Computed values

Ta on Hf's site next to Y on Hf's site in HfZrO4 in Pc (polar orthorhombic phase, Hf and Zr in alternate (001) planes, charge +1, spin 1/2, about C1 symmetry, nucleus: Y with 7 O at 2.15 to 2.42 Å, part of the defect, 4.64 Å from the atom with the most spin) was studied in HSE06 hybrid DFT (remark: a lower, rearranged state exists), where its local spin population from Voronoi analysis equals 0.004 electrons, its p contribution to the site's PAW-sphere spin magnetisation equals 0.006 electrons, its integrated d spin density inside the atomic PAW sphere equals 0.001 electrons and its atomic f spin population ρ_f (PAW sphere) equals 0.002 electrons. The Sc_{Hf}-Lu_{Hf} complex in monoclinic HfO2 (charge -1, spin 1/2, about C1 symmetry, nucleus: Hf with 7 O at 2.03 to 2.27 Å, 3.87 Å from the atom with the most spin) was studied in PBEsol on HSE06 geometries (remark: this charge is never the stable one), where its local spin population from Voronoi analysis equals -0.001 electrons. Within HSE06 hybrid DFT, Co_{Si} in sinoite (Si2N2O) (charge -2, spin 3/2, about C1 symmetry, nucleus: Si with 1 O at 1.64 Å and 3 N at 1.65 to 1.75 Å, 3.16 Å from the atom with the most spin) is found to have a local spin population from Voronoi analysis of 0.007 electrons, a p contribution to the site's PAW-sphere spin magnetisation of 0.002 electrons and an integrated d spin density inside the atomic PAW sphere of 0.003 electrons. Cl on C's site next to vanadium (V, which isn't a vacancy) on Si's site in 4H-SiC in P63mc (4H polytype, charge +1, spin 3/2, on the quasi-cubic site of C and the quasi-cubic site of Si, about Cs symmetry, nucleus: Si with 3 C at 1.83 to 1.84 Å, 1 Cl at 2.55 Å and 2 Si at 2.61 to 2.63 Å, 4.05 Å from the atom with the most spin) was studied in HSE06 hybrid DFT, where its local spin population from Voronoi analysis equals 0.356 electrons, its s-projected spin magnetization within the atom's PAW sphere equals 0.016 electrons, its p contribution to the site's PAW-sphere spin magnetisation equals 0.154 electrons and its integrated d spin density inside the atomic PAW sphere equals 0.011 electrons. Within DD-PBE0 on HSE06 geometries, the Fe_{Ga}-Be_{Ga} complex in alpha-GaN (charge 0, spin 3, about C1 symmetry, nucleus: Fe with 4 N at 1.96 to 1.98 Å, part of the defect and with the most spin) (remark: a state with opposed spins is lower; not HSE06's ground state) is found to have a local spin population from Voronoi analysis of 4.078 electrons. Within r2SCAN on HSE06 geometries, the V_{As}-Ga_{As} complex in cubic GaAs (charge +2, spin 1/2, about Cs symmetry, nucleus: Ga with 3 As at 2.43 to 2.47 Å and 1 Ga at 2.46 Å, 2.46 Å from the atom with the most spin, mean of 2 alike) (remark: probably depends on the cell's size) is found to have a local spin population from Voronoi analysis of 0.120 electrons. Within PBEsol on HSE06 geometries, Cd on Ge's site in rutile GeO2 in P42/mnm (charge -1, spin 1/2, about D2h symmetry, nucleus: Ge with 6 O at 1.87 to 1.91 Å, 5.76 Å from the atom with the most spin, mean of 2 alike) is found to have a local spin population from Voronoi analysis of 0.000 electrons. Within DD-PBE0 on HSE06 geometries, the O_{i}-Hf_{La} complex in A-La2O3 (charge 0, spin 1/2, about Cs symmetry, nucleus: La with 7 O at 2.33 to 2.92 Å, 5.27 Å from the atom with the most spin) (remark: this charge is never the stable one) is found to have a local spin population from Voronoi analysis of 0.000 electrons. Within r2SCAN on HSE06 geometries, Fe on Ga's site next to Zn on Ga's site in β-Ga2O3 in C2/m (charge +1, spin 3/2, on the Ga site with 4 O at a mean 1.84 Å and the Ga site with 6 O at a mean 2.00 Å, about C1 symmetry, nucleus: Ga with 6 O at 1.91 to 2.16 Å, 3.09 Å from the atom with the most spin) (remark: the ground state is unsure) is found to have a local spin population from Voronoi analysis of 0.007 electrons. Within DD-PBE0 on HSE06 geometries, the V_{N}-Hf_{Al} complex in wurtzite AlN (charge -1, spin 1/2, about C1 symmetry, nucleus: Hf with 4 N at 2.09 to 2.93 Å, part of the defect and with the most spin) is found to have a local spin population from Voronoi analysis of 0.330 electrons. Na_{In} in zinc-blende InP (charge -1, spin 1/2, about C3v symmetry, nucleus: P with 4 In at 2.56 Å, 3.86 Å from the atom with the most spin, mean of 3 alike) was studied in PBEsol on HSE06 geometries, where its local spin population from Voronoi analysis equals 0.049 electrons. The In_{Si}-C_{Si} complex in Si-I (charge 0, spin 1/2, about Cs symmetry, nucleus: Si with 4 Si at 2.34 to 2.36 Å, 2.34 Å from the atom with the most spin, mean of 2 alike) was studied in HSE06 hybrid DFT (remark: the cell is far too small for this state), where its local spin population from Voronoi analysis equals 0.030 electrons, its p contribution to the site's PAW-sphere spin magnetisation equals 0.012 electrons and its integrated d spin density inside the atomic PAW sphere equals 0.002 electrons.